* orthorhombic Cl1 H3 Sn1 (Cmc21, orthorhombic): HSE06+D3 average electron effective mass 0.50 m_0
* orthorhombic Ga1 In2 N4 Y1 (Amm2, orthorhombic): PBEsol (remark: doubtful: the gap is so narrow that the bands may be inverted) average electron effective mass 0.08 m_0
* tetragonal ordered Mo0.5W0.5O3 (P4mm, tetragonal), [110] axis strained uniaxially by -0.8%: r2SCAN (remark: doubtful) average electron effective mass 0.26 m_0
* monoclinic C8H6S2 (P21/c, monoclinic), +1.5% [001] uniaxial strain, lateral dimensions fixed: SCC-DFTB+LJ (tight binding) average electron effective mass 7.73 m_0
* EuI2 (Pnma): PBEsol average electron effective mass 0.66 m_0
* BrF5 (Cmc21): OFR2 average electron effective mass 3.11 m_0
* trigonal Cu2 O4 Sc1 Y1 (P-3m1, trigonal), biaxially strained by -3.6% in the (0001) plane, cell otherwise fixed: PBEsol average electron effective mass 0.83 m_0
* C8H32N4O16P4 (I-4), at 2 GPa: TASK average electron effective mass 1.26 m_0
* monoclinic Ag1 Ga1 S3 Zn1 (Cm, monoclinic): LDA average electron effective mass 0.13 m_0
* orthorhombic Ba2 S5 Y2 (Ima2, orthorhombic): r2SCAN average electron effective mass 0.47 m_0
* hexagonal ordered W0.25Mo0.75Se2 (P-6m2, hexagonal), (0001) biaxial strain, ε = -3%: GFN1-xTB (tight binding) (remark: doubtful: it relaxed to a cell whose proportions differ from the given one's by over 8%) average electron effective mass 0.79 m_0
* orthorhombic O4 Se1 Te1 (Ima2, orthorhombic), (100) biaxial strain, ε = -1.5%: r2SCAN average electron effective mass 0.49 m_0
* rhombohedral Ca2 Ni1 O6 Pd1 (R3, rhombohedral): r2SCAN (remark: doubtful) average electron effective mass 4.61 m_0
* tetragonal In2 Mg1 N4 Si1 (I-42m, tetragonal), (001) biaxial strain, ε = +0.8%: HSE06 average electron effective mass 0.23 m_0
* trigonal Cd4 O8 Si1 Sn1 (P3m1, trigonal): PBEsol average electron effective mass 0.23 m_0
* Pb2Li2STeF2 (P4mm): GLLB-SC average electron effective mass 0.33 m_0
* Rb3SbF6 (R3): PBEsol average electron effective mass 2.03 m_0
* Cd2SSe (P3m1), +3.38% shear strain between [11-20] and [1-100]: LDA average electron effective mass 0.07 m_0
* tetragonal Cd1 Mg1 S4 Zn2 (I-42m, tetragonal), (001) biaxial strain, ε = +0.75%: PBEsol average electron effective mass 0.18 m_0
* B3 MgTe: GLLB-SC (remark: doubtful) average electron effective mass 0.21 m_0
* SrNiSO6 (P312), +0.5% biaxial strain in the (0001) plane: HSE06 average electron effective mass 2.75 m_0
* orthorhombic O3 Pb1 Zn2 (Immm, orthorhombic): r2SCAN average electron effective mass 0.86 m_0
* As7PS12 (Pm): r²SCAN+D3(BJ) average electron effective mass 0.37 m_0
* KAg2PCl6 (R3), +3% biaxial strain in the (0001) plane, other dimensions held: PBEsol average electron effective mass 1.39 m_0
* rhombohedral Hg2 Se7 Zn5 (R3m, rhombohedral): r2SCAN average electron effective mass 0.07 m_0
* tetragonal N4 Rb2 Ti1 W1 (I-4, tetragonal): HSE06 average electron effective mass 0.55 m_0
* tetragonal In2 La1 O6 Y1 (P4/mmm, tetragonal): PBEsol average electron effective mass 0.65 m_0
* monoclinic ordered In0.4Al0.6N (C2/m, monoclinic), (001) biaxial strain, ε = +2%: r2SCAN (remark: doubtful) average electron effective mass 0.33 m_0
* La3CuZrS7 (P63), +2.4% biaxial strain in the (10-10) plane, other dimensions held: PBEsol average electron effective mass 0.91 m_0
* tetragonal Al7 N1 Sb6 (I-4m2, tetragonal): mBEEF average electron effective mass 0.33 m_0
* orthorhombic C2 Cl4 N3 P1 (Cmcm, orthorhombic), P = 1 GPa: MS0 (remark: doubtful) average electron effective mass 3.80 m_0
* monoclinic C2H8ClN (C2/m, monoclinic): r²SCAN+D3(BJ) average electron effective mass 1.04 m_0